Calculated properties

compound, system, method, remark, result
ZnO (P63mc) with Ge on 2.78% of the Zn sites (1.2×10²¹ cm⁻³), "periodic array of neutral dopants, at the undoped r2SCAN lattice, site symmetry 3m, no spin-orbit coupling", TASK on r²SCAN geometries, "not checked against measurements; another form is close in energy, and other methods may prefer it", cell volume times rms matrix element of the dopant potential between conduction states separated by 0.60 Å⁻¹ and lying 1.05 eV from the band edge 130 eV Å³
thallium-doped β-Ga2O3 (C2/m) at a doping level of 6.3×10²⁰ cm⁻³ (1.67% of the gallium sites), "ordered neutral dopants, site CN = 6 (O neighbors), undoped-host lattice (r2SCAN), site sym. m, w/o SOC", LAK on r²SCAN geometries, "not checked against measurements; another form is close in energy, and other methods may prefer it", cell volume times rms matrix element of the dopant potential between conduction states separated by 0.56 Å⁻¹ and lying 0.92 eV from the band edge 200 eV Å³
GaAs (F-43m) with 6.25% of the As atoms replaced by P (1.4×10²¹ cm⁻³), "without spin-orbit coupling, periodic arrangement of neutral dopant atoms, undoped bulk r2SCAN cell dimensions", HSE06 on r²SCAN geometries, not checked against measurements, cell volume times rms matrix element of the dopant potential between conduction states separated by 1.11 Å⁻¹ and lying 0.41 eV from the band edge 2 eV Å³
ZnO (space group P6_3mc) doped with 5.9×10²⁰ cm⁻³ of Ti replacing 1.39% of the Zn atoms, "without spin-orbit coupling, periodic arrangement of neutral dopant atoms, undoped bulk r2SCAN cell dimensions", TASK on r²SCAN geometries, not checked against measurements, cell volume times rms matrix element of the dopant potential between conduction states separated by 0.40 Å⁻¹ and lying 0.54 eV from the band edge 54 eV Å³